First-principles data

Task: estimate the r²SCAN result for polar orthorhombic zirconium oxide.
Answer: high-frequency dielectric constant ε_∞ 5.04, lowest zone-centre optical mode frequency 121 cm^-1 and highest Γ-point phonon frequency including LO–TO splitting 792 cm^-1
As measured, ZrO2 (phase not stated) has an electronic permittivity of 4.8 (from refractive index squared).

Q: What does r2SCAN+D4 give for SbAs₃TeS₅ [P2₁, No. 4]?
A: The energy relative to competing phases is 31 meV/atom.

Task: estimate the r²SCAN result for Sc₂Hf₅O₁₃ [P1, No. 1].
Answer: ρ 8.76 g cm⁻³, energy relative to competing phases 30 meV/atom and E_coh 7.63 eV atom⁻¹

Task: estimate the HSE result for AuPS₄ [C2/m, No. 12].
Answer: calculated VBM–CBM gap 2.16 eV